Computed values

With LDA, we obtain for the (110) surface of RhAuCu2 (space group P4/mmm) (7.8 Å film) an E_vac − EF of 5.22 eV.